Calculated properties

beta-CSi, hydrogen interstitial adjacent to a silicon vacancy defect, 3C polytype, charge 0, spin 3/2, about C3v symmetry, nucleus: Si with 4 C at 1.85 to 1.90 Å, 1.85 Å from the atom with the most spin, mean of 3 alike; HSE06 (remark: a state with opposed spins is lower; not HSE06's ground state; the isotropic part lacks core polarization); isotropic ²⁹Si hyperfine parameter A_iso 11.0 MHz; ²⁹Si dipolar hyperfine coupling T (A∥ = a_iso + 2T) 0.14 MHz
β-Si3N4 [P63/m], Si on N's site next to interstitial H, charge -1, spin 1/2, on the N site with 3 Si at a mean 1.74 Å, about C1 symmetry, nucleus: Si with 1 H at 1.57 Å and 3 Si at 2.14 to 2.22 Å, part of the defect and with the most spin; HSE06 (remark: this charge is never the stable one; the isotropic part lacks core polarization); isotropic ²⁹Si hyperfine parameter A_iso -487 MHz; ²⁹Si dipolar hyperfine coupling T (A∥ = a_iso + 2T) 13.4 MHz
diamond cubic Si [Fd-3m], Ge on Si's site next to interstitial C, charge +1, spin 1/2, about Cs symmetry, nucleus: Si with 1 C at 1.85 Å and 3 Si at 2.34 to 2.45 Å, 1.85 Å from the atom with the most spin; r2SCAN on HSE06 geometries (remark: sensitive to the k-mesh; rough, as it's sensitive to the k-mesh; the isotropic part lacks core polarization); isotropic ²⁹Si hyperfine parameter A_iso 28.2 MHz; ²⁹Si dipolar hyperfine coupling T (A∥ = a_iso + 2T) 0.66 MHz
alpha-quartz O2Si [P3221, no. 154], interstitial oxygen, charge +1, spin 1/2, about C1 symmetry, nucleus: Si with 4 O at 1.57 to 1.78 Å, 1.78 Å from the atom with the most spin; PBEsol on HSE06 geometries (remark: the isotropic part lacks core polarization); isotropic ²⁹Si hyperfine parameter A_iso 11.6 MHz; ²⁹Si dipolar hyperfine coupling T (A∥ = a_iso + 2T) -0.67 MHz